Relaxed structures from a DFT study of Hf on La's site next to interstitial O in La2O3 (P-3m1); at a 6-fold site of O

They can include metastable forms, forms that only their symmetry keeps from distorting, and reference structures, such as a clean host or a free molecule. Many lattices were held, and may come from another functional. Learned potentials proposed many of the starting structures, and made any amorphous part.

A supercell with the defect (1 Hf, 27 La and 43 O atoms, charge +1), relaxed in r2SCAN:
71
Lattice="9.8381 -3.408 0 1.9676 -10.224 -6.127 -1.9676 10.224 -6.127" pbc="T T T"
La 7.825 -4.491 -10.72
La 1.944 -1.138 -10.723
La 5.937 -1.14 -10.713
O 9.78 -5.646 -10.081
O 3.94 -2.256 -10.121
O 7.943 -2.219 -10.07
O 1.963 1.115 -10.067
O 5.925 1.119 -10.055
O 5.924 -7.961 -8.323
O 9.795 -7.944 -8.329
O 3.891 -4.56 -8.328
O 1.941 -1.162 -8.27
O 3.962 2.238 -8.282
O 7.936 2.23 -8.327
O 0.047 2.375 -8.347
O 7.743 -4.471 -8.217
O 5.916 -1.193 -8.237
La 1.947 -5.767 -7.687
La 9.724 -5.625 -7.69
La 7.978 -2.183 -7.664
La 7.867 -9.07 -7.635
La 5.788 -5.716 -7.58
La 3.926 -2.299 -7.632
La 1.974 1.121 -7.628
La 5.943 1.116 -7.612
La 3.943 4.484 -7.579
La 0.089 4.603 -7.619
O 1.555 -3.633 -6.447
O 3.924 -7.019 -6.281
O 7.893 -0.012 -6.156
O 0.006 0.062 -6.192
O 5.924 3.384 -6.17
O 1.981 3.467 -6.192
O 5.913 -10.198 -6.11
O 7.789 -6.816 -6.053
O 3.924 -0.066 -6.074
O 0.005 6.809 -6.138
O 4.002 6.824 -6.09
O 9.935 -10.173 -6.04
O 5.518 -3.644 -5.791
O 2.686 -3.222 -5.618
La 2.044 -7.86 -4.651
La 5.896 -7.986 -4.604
La 9.86 -7.981 -4.593
La 7.787 -4.608 -4.626
La 5.876 -1.155 -4.59
La 1.978 -1.091 -4.556
La -0.041 2.247 -4.643
La 3.95 2.272 -4.604
La 7.858 2.275 -4.613
La 1.959 5.673 -4.595
Hf 4.08 -4.363 -4.279
O 2.338 -5.48 -4.071
O 9.833 -5.679 -3.999
O 7.821 -2.336 -4.028
O 5.902 1.109 -3.98
O 1.966 1.168 -3.98
O -0.019 4.517 -3.991
O 3.922 4.537 -3.965
O 5.665 -5.657 -3.936
O 4.015 -2.369 -3.773
O 7.835 -4.612 -2.228
O 4.025 -4.461 -2.185
O 1.984 -1.152 -2.167
O -0.062 2.204 -2.235
O 5.941 -1.114 -2.123
La 9.839 -5.689 -1.52
La 7.87 -2.344 -1.525
La 1.955 1.145 -1.514
La 3.962 -2.205 -1.384
O 9.81 -3.431 -0.048

A supercell with the defect (1 Hf, 27 La and 43 O atoms, charge +1), relaxed in HSE06:
71
Lattice="9.8381 -3.408 0 1.9676 -10.224 -6.127 -1.9676 10.224 -6.127" pbc="T T T"
La 7.822 -4.49 -10.712
La 1.949 -1.149 -10.713
La 5.941 -1.146 -10.7
O 9.781 -5.646 -10.077
O 3.944 -2.26 -10.112
O 7.953 -2.22 -10.073
O 1.955 1.102 -10.069
O 5.921 1.114 -10.052
O 0.053 2.393 -8.359
O 5.918 -7.965 -8.328
O 9.781 -7.941 -8.331
O 3.887 -4.565 -8.32
O 1.947 -1.172 -8.27
O 3.958 2.231 -8.286
O 7.935 2.231 -8.327
O 7.747 -4.475 -8.215
O 5.922 -1.196 -8.239
La 1.931 -5.765 -7.697
La 9.73 -5.625 -7.699
La 7.997 -2.177 -7.681
La 7.857 -9.07 -7.645
La 5.788 -5.723 -7.592
La 3.936 -2.297 -7.635
La 1.964 1.116 -7.642
La 5.943 1.117 -7.622
La 3.932 4.472 -7.587
La 0.098 4.616 -7.629
O 1.548 -3.646 -6.423
O 3.912 -7.053 -6.285
O 0.015 0.1 -6.23
O 5.918 3.369 -6.169
O 1.985 3.491 -6.201
O 5.916 -10.208 -6.11
O 3.929 -0.074 -6.066
O 7.886 -0.025 -6.148
O 0.015 6.811 -6.136
O 4.015 6.831 -6.079
O 9.957 -10.149 -6.019
O 7.76 -6.814 -6.043
O 5.508 -3.652 -5.776
O 2.671 -3.217 -5.639
La 5.89 -7.997 -4.599
La 9.852 -7.982 -4.585
La 2.049 -7.843 -4.648
La 7.767 -4.621 -4.614
La 5.882 -1.151 -4.578
La -0.052 2.247 -4.636
La 3.948 2.27 -4.596
La 7.85 2.276 -4.606
La 1.956 5.67 -4.581
La 1.989 -1.09 -4.543
Hf 4.078 -4.347 -4.275
O 2.341 -5.466 -4.063
O 9.831 -5.668 -4.007
O 7.819 -2.348 -4.027
O 5.898 1.111 -3.973
O 1.959 1.171 -3.983
O -0.026 4.52 -3.989
O 3.921 4.535 -3.96
O 5.65 -5.662 -3.93
O 4.016 -2.356 -3.771
O 7.824 -4.624 -2.233
O 4.03 -4.447 -2.185
O 1.986 -1.152 -2.172
O -0.075 2.206 -2.239
O 5.949 -1.111 -2.12
La 9.837 -5.682 -1.533
La 7.869 -2.363 -1.535
La 1.941 1.148 -1.524
La 3.965 -2.196 -1.389
O 9.795 -3.457 -0.08

A supercell with the defect (1 Hf, 27 La and 43 O atoms, charge +1), relaxed in PBEsol:
71
Lattice="9.8381 -3.408 0 1.9676 -10.224 -6.127 -1.9676 10.224 -6.127" pbc="T T T"
La 7.817 -4.49 -10.714
La 1.952 -1.146 -10.715
La 5.938 -1.145 -10.701
O 9.782 -5.642 -10.077
O 3.941 -2.261 -10.104
O 7.952 -2.22 -10.071
O 1.953 1.11 -10.077
O 5.929 1.118 -10.049
O 0.05 2.392 -8.367
O 5.921 -7.973 -8.33
O 9.788 -7.935 -8.328
O 3.896 -4.562 -8.324
O 1.949 -1.163 -8.279
O 3.961 2.223 -8.287
O 7.937 2.236 -8.332
O 7.746 -4.476 -8.229
O 5.916 -1.193 -8.242
La 1.941 -5.765 -7.695
La 9.732 -5.615 -7.7
La 7.994 -2.178 -7.681
La 7.863 -9.073 -7.643
La 5.79 -5.731 -7.594
La 3.928 -2.299 -7.631
La 1.957 1.124 -7.644
La 5.952 1.119 -7.622
La 3.931 4.463 -7.582
La 0.094 4.613 -7.624
O 1.554 -3.64 -6.448
O 3.907 -7.038 -6.308
O 7.898 -0.019 -6.157
O 0.016 0.109 -6.248
O 5.919 3.361 -6.173
O 1.981 3.484 -6.215
O 5.924 -10.213 -6.102
O 0.017 6.813 -6.134
O 4.013 6.834 -6.066
O 9.957 -10.146 -6.018
O 7.75 -6.813 -6.043
O 3.928 -0.081 -6.041
O 5.515 -3.654 -5.763
O 2.675 -3.209 -5.618
La 5.9 -8.001 -4.598
La 9.859 -7.976 -4.59
La 2.04 -7.841 -4.65
La 7.756 -4.624 -4.612
La 5.876 -1.156 -4.578
La -0.056 2.248 -4.637
La 3.951 2.258 -4.597
La 7.854 2.279 -4.604
La 1.96 5.673 -4.583
La 1.989 -1.087 -4.543
Hf 4.077 -4.356 -4.271
O 2.331 -5.475 -4.06
O 9.826 -5.665 -4.004
O 7.82 -2.35 -4.021
O 5.907 1.109 -3.965
O 1.955 1.175 -3.976
O -0.023 4.521 -3.985
O 3.919 4.526 -3.96
O 5.657 -5.676 -3.92
O 4.007 -2.355 -3.771
O 7.818 -4.626 -2.232
O 4.03 -4.45 -2.178
O 1.985 -1.15 -2.171
O -0.077 2.206 -2.242
O 5.943 -1.116 -2.126
La 9.834 -5.679 -1.531
La 7.869 -2.365 -1.534
La 1.937 1.15 -1.522
La 3.96 -2.197 -1.386
O 9.785 -3.456 -0.092

A supercell with the defect (1 Hf, 27 La and 43 O atoms, charge +1), relaxed in RPBE:
71
Lattice="9.8381 -3.408 0 1.9676 -10.224 -6.127 -1.9676 10.224 -6.127" pbc="T T T"
La 7.824 -4.49 -10.722
La 1.943 -1.139 -10.726
La 5.943 -1.141 -10.716
O 9.779 -5.646 -10.088
O 3.943 -2.253 -10.125
O 7.946 -2.222 -10.067
O 1.962 1.116 -10.075
O 5.924 1.115 -10.052
O 5.925 -7.958 -8.318
O 9.79 -7.946 -8.336
O 3.891 -4.556 -8.33
O 1.941 -1.163 -8.274
O 3.962 2.233 -8.281
O 7.935 2.229 -8.316
O 0.046 2.374 -8.341
O 7.742 -4.473 -8.213
O 5.92 -1.194 -8.234
La 1.947 -5.77 -7.692
La 9.724 -5.624 -7.694
La 7.977 -2.187 -7.659
La 7.866 -9.069 -7.635
La 5.786 -5.711 -7.577
La 3.931 -2.292 -7.638
La 1.974 1.119 -7.628
La 5.941 1.115 -7.607
La 3.947 4.477 -7.576
La 0.09 4.602 -7.616
O 1.535 -3.651 -6.45
O 3.917 -7.002 -6.282
O 0.012 0.058 -6.19
O 5.919 3.381 -6.17
O 1.985 3.466 -6.194
O 5.917 -10.197 -6.113
O 3.922 -0.063 -6.078
O 7.888 -0.018 -6.15
O 0.008 6.813 -6.138
O 4.009 6.831 -6.085
O 9.937 -10.173 -6.032
O 7.794 -6.818 -6.045
O 5.532 -3.642 -5.807
O 2.676 -3.211 -5.628
La 5.901 -7.992 -4.605
La 9.854 -7.983 -4.588
La 2.039 -7.859 -4.649
La 7.793 -4.613 -4.627
La 5.882 -1.154 -4.594
La 1.977 -1.082 -4.551
La -0.042 2.247 -4.645
La 3.95 2.274 -4.603
La 7.856 2.274 -4.616
La 1.961 5.676 -4.598
Hf 4.082 -4.369 -4.284
O 2.328 -5.487 -4.063
O 9.837 -5.677 -3.994
O 7.823 -2.34 -4.033
O 5.9 1.109 -3.984
O 1.966 1.174 -3.977
O -0.018 4.518 -3.999
O 3.923 4.538 -3.968
O 5.676 -5.669 -3.937
O 4.016 -2.359 -3.777
O 7.836 -4.615 -2.223
O 4.031 -4.46 -2.175
O 1.985 -1.145 -2.16
O -0.065 2.203 -2.235
O 5.947 -1.112 -2.121
La 9.841 -5.687 -1.515
La 7.87 -2.348 -1.523
La 1.954 1.151 -1.508
La 3.965 -2.199 -1.383
O 9.806 -3.431 -0.05
